Q: What does r2SCAN+rVV10 give for the reaction AsH2* + H* → AsH* + H2(g) (elimination from an adsorbed fragment; the group's H leaves with the other site's H, and its As atom bonds to that site) at two neighbouring atoms of a step's edge (Si-AsH2 and Si-H) on stepped Si(001)-(2×1) with nonrebonded SB steps, H-terminated except at the reaction site (lateral cell area of 4.73 nm²)?
A: The d_As-Si (new bond, final state) is 2.49 angstrom.